Calculated properties

formula  symmetry  system  theory  remark  result  experimental value
cubic rubidium cadmium trifluoride  -  -  DD-r2SCANH  -  onset of strong absorption (10 per μm) 9.970 eV; reflectance at 589 nm 2.733 %; refractive index at 589 nm 1.396; extinction coefficient at 589 nm 0.000; refractive index at 193 nm 1.450; extinction coefficient at 193 nm 0.000  -
SiBr4 (tetrabromosilane)  I-43m, #217  -  r2SCAN+D4  -  onset of strong absorption (10 per μm) 5.387 eV; reflectance at 589 nm 7.619 %; refractive index at 589 nm 1.762; extinction coefficient at 589 nm 0.000; refractive index at 193 nm 2.224; extinction coefficient at 193 nm 0.584  -
AuCl3 (gold trichloride)  P21/c, #14  -  GW (G0W0@r2SCAN)  -  onset of strong absorption (10 per μm) 3.511 eV; reflectance at 589 nm 13.92 %; refractive index at 589 nm 2.190; extinction coefficient at 589 nm 0.000; refractive index at 193 nm 1.566; extinction coefficient at 193 nm 1.266  -
B4BiAsSb2  Amm2  +1.6% biaxial strain in the (001) plane, other dimensions held  PBEsol  -  onset of strong absorption (10 per μm) 2.375 eV; reflectance at 589 nm 39.04 %; refractive index at 589 nm 4.327; extinction coefficient at 589 nm 0.135; refractive index at 193 nm 1.331; extinction coefficient at 193 nm 3.142  -
LuSeH  P-6m2  -  r²SCAN  -  onset of strong absorption (10 per μm) 3.389 eV; reflectance at 589 nm 27.12 %; refractive index at 589 nm 3.173; extinction coefficient at 589 nm 0.004; refractive index at 193 nm 2.174; extinction coefficient at 193 nm 2.406  -
S1 Se1 Si1  P21/c, #14  +2% strain applied along the [001] axis  r2SCAN+D3(BJ)  -  onset of strong absorption (10 per μm) 3.790 eV; reflectance at 589 nm 17.85 %; refractive index at 589 nm 2.463; extinction coefficient at 589 nm 0.000; refractive index at 193 nm 2.469; extinction coefficient at 193 nm 1.551  -
Ba1 O3 Pb2  C2/c, #15  at 2 gigapascals  PBEsol  -  onset of strong absorption (10 per μm) 2.425 eV; reflectance at 589 nm 25.72 %; refractive index at 589 nm 3.035; extinction coefficient at 589 nm 0.249; refractive index at 193 nm 1.533; extinction coefficient at 193 nm 1.343  -
Hg1 O5 Pb4  I4/m, #87  -  PBEsol  -  onset of strong absorption (10 per μm) 1.468 eV; reflectance at 589 nm 38.12 %; refractive index at 589 nm 3.709; extinction coefficient at 589 nm 1.342; refractive index at 193 nm 1.692; extinction coefficient at 193 nm 1.727  -
Hg1 S5 Se1 Zn5  P3m1, #156  -1.6% strain applied along the [0001] axis  r²SCAN  -  onset of strong absorption (10 per μm) 3.443 eV; reflectance at 589 nm 20.14 %; refractive index at 589 nm 2.623; extinction coefficient at 589 nm 0.116; refractive index at 193 nm 2.429; extinction coefficient at 193 nm 1.848  -
In1 K1 S2  Pna21, #33  -  r²SCAN  -  onset of strong absorption (10 per μm) 3.399 eV; reflectance at 589 nm 15.43 %; refractive index at 589 nm 2.294; extinction coefficient at 589 nm 0.000; refractive index at 193 nm 2.082; extinction coefficient at 193 nm 1.573  -
Sr2SnO4  P42/ncm  -1% uniaxial strain along [001]  PBEsol0  -  onset of strong absorption (10 per μm) 6.140 eV; reflectance at 589 nm 8.392 %; refractive index at 589 nm 1.816; extinction coefficient at 589 nm 0.000; refractive index at 193 nm 2.167; extinction coefficient at 193 nm 0.205  -
NiTa2O6 (nickel tantalate)  Cmmm, #65  -  HSE06  not the ground state  onset of strong absorption (10 per μm) 4.454 eV; reflectance at 589 nm 14.71 %; refractive index at 589 nm 2.244; extinction coefficient at 589 nm 0.000; refractive index at 193 nm 2.698; extinction coefficient at 193 nm 1.265  -
Ruddlesden-Popper Ba2ZrO4  I4/mmm  +2% uniaxial strain along [001]  WC  -  onset of strong absorption (10 per μm) 4.143 eV; reflectance at 589 nm 14.87 %; refractive index at 589 nm 2.255; extinction coefficient at 589 nm 0.000; refractive index at 193 nm 2.154; extinction coefficient at 193 nm 1.071  -
PbS (lead sulphide)  Cmcm, #63  at 4 gigapascals  RS-DDH  -  onset of strong absorption (10 per μm) 2.016 eV; reflectance at 589 nm 43.98 %; refractive index at 589 nm 4.850; refractive index at 193 nm 1.273; extinction coefficient at 193 nm 2.139  PbS (rock salt, Fm-3m) at ambient pressure: refractive index = 4.1 (300 K)
In1 O3 Sb1  Pnma, #62  -  PBEsol  -  onset of strong absorption (10 per μm) 2.478 eV; reflectance at 589 nm 24.32 %; refractive index at 589 nm 2.945; extinction coefficient at 589 nm 0.049; refractive index at 193 nm 1.914; extinction coefficient at 193 nm 1.806  -
Bi2O3  P-421c  -  sX-LDA  -  onset of strong absorption (10 per μm) 3.545 eV; reflectance at 589 nm 18.50 %; refractive index at 589 nm 2.510; extinction coefficient at 589 nm 0.000; refractive index at 193 nm 2.237; extinction coefficient at 193 nm 1.503  Bi2O3 (cubic): refractive index = 2.42 (at 589 nm)
Li2BaSiO4 (lithium barium orthosilicate)  I-42m, #121  ε_biax = -1% in the (100) plane  HSE06  -  onset of strong absorption (10 per μm) 7.650 eV; reflectance at 589 nm 6.843 %; refractive index at 589 nm 1.709; extinction coefficient at 589 nm 0.000; refractive index at 193 nm 1.945; extinction coefficient at 193 nm 0.000  -
La1 Li2 S4 Y1  I-4m2, #119  in the unit cell of Li2YLuS4  r²SCAN  -  onset of strong absorption (10 per μm) 3.114 eV; reflectance at 589 nm 20.64 %; refractive index at 589 nm 2.665; extinction coefficient at 589 nm 0.000; refractive index at 193 nm 2.450; extinction coefficient at 193 nm 1.314  -
Be4 Cd1 Te5  I-4m2, #119  -  PBEsol0  -  onset of strong absorption (10 per μm) 4.025 eV; reflectance at 589 nm 20.16 %; refractive index at 589 nm 2.630; extinction coefficient at 589 nm 0.000; refractive index at 193 nm 3.353; extinction coefficient at 193 nm 2.793  -
Ge1 O5 Sc2 Zn1  P3m1, #156  -  HSE06  -  onset of strong absorption (10 per μm) 3.651 eV; reflectance at 589 nm 16.69 %; refractive index at 589 nm 2.381; extinction coefficient at 589 nm 0.000; refractive index at 193 nm 2.633; extinction coefficient at 193 nm 1.159  -
tetragonal barium titanium oxide  -  -  PBEsol  -  onset of strong absorption (10 per μm) 2.723 eV; reflectance at 589 nm 23.43 %; refractive index at 589 nm 2.877; extinction coefficient at 589 nm 0.019; refractive index at 193 nm 2.185; extinction coefficient at 193 nm 0.730  refractive index = 2.365 (at 546 nm)
Bi2 Cl1 La1 O4  P4/mmm, #123  -  TASK  -  onset of strong absorption (10 per μm) 4.588 eV; reflectance at 589 nm 13.48 %; refractive index at 589 nm 2.161; extinction coefficient at 589 nm 0.000; refractive index at 193 nm 2.652; extinction coefficient at 193 nm 0.940  -
Hg5 Mg1 Se6  R32, #155  -  MGGAC  -  onset of strong absorption (10 per μm) 2.007 eV; reflectance at 589 nm 25.75 %; refractive index at 589 nm 2.952; extinction coefficient at 589 nm 0.535; refractive index at 193 nm 1.958; extinction coefficient at 193 nm 1.354  -
Al4TeSe5  C2  -  HSE06  -  onset of strong absorption (10 per μm) 3.041 eV; reflectance at 589 nm 30.18 %; refractive index at 589 nm 3.437; extinction coefficient at 589 nm 0.064; refractive index at 193 nm 2.451; extinction coefficient at 193 nm 2.771  -
O8 Si2 Sn1 Zr1  I-4, #82  ε_biax = +3% in the (001) plane  PBEsol  -  onset of strong absorption (10 per μm) 3.365 eV; reflectance at 589 nm 15.43 %; refractive index at 589 nm 2.294; extinction coefficient at 589 nm 0.000; refractive index at 193 nm 2.600; extinction coefficient at 193 nm 0.768  -
cinnabar-type mercuric selenide  P3221, #154  -  r2SCAN+D3(BJ)  -  onset of strong absorption (10 per μm) 2.268 eV; reflectance at 589 nm 36.67 %; refractive index at 589 nm 4.061; extinction coefficient at 589 nm 0.186; refractive index at 193 nm 1.084; extinction coefficient at 193 nm 1.739  HgSe (F-43m): refractive index = 3.46 (at 589 nm)
Ag3 F7 Ge1  R3m, #160  in the unit cell of Ag3TiF7  PBEsol  -  onset of strong absorption (10 per μm) 2.994 eV; reflectance at 589 nm 11.26 %; refractive index at 589 nm 1.972; extinction coefficient at 589 nm 0.238; refractive index at 193 nm 1.791; extinction coefficient at 193 nm 0.436  -
Cd1 Ga1 N3 Si1  Cc, #9  -  HSE06  -  onset of strong absorption (10 per μm) 4.438 eV; reflectance at 589 nm 14.64 %; refractive index at 589 nm 2.239; extinction coefficient at 589 nm 0.000; refractive index at 193 nm 2.779; extinction coefficient at 193 nm 0.794  -
stannite Cu2ZnSiS4  I-42m  -  r²SCAN  -  onset of strong absorption (10 per μm) 2.967 eV; reflectance at 589 nm 23.70 %; refractive index at 589 nm 2.895; extinction coefficient at 589 nm 0.070; refractive index at 193 nm 2.411; extinction coefficient at 193 nm 1.476  -
Au2HgSiSe4  Pmn21  -  PBEsol  -  onset of strong absorption (10 per μm) 1.685 eV; reflectance at 589 nm 40.65 %; refractive index at 589 nm 3.998; extinction coefficient at 589 nm 1.403; refractive index at 193 nm 1.738; extinction coefficient at 193 nm 1.872  -
Li1 Na1 Ru2 S6  C2, #5  -  PBEsol  -  onset of strong absorption (10 per μm) 1.036 eV; reflectance at 589 nm 38.60 %; refractive index at 589 nm 3.549; extinction coefficient at 589 nm 1.558; refractive index at 193 nm 1.725; extinction coefficient at 193 nm 1.369  -
Bi1 Ca1 O3  R-3, #148  -  HLE17  -  onset of strong absorption (10 per μm) 1.437 eV; reflectance at 589 nm 11.64 %; refractive index at 589 nm 1.588; extinction coefficient at 589 nm 0.701; refractive index at 193 nm 1.872; extinction coefficient at 193 nm 1.331  -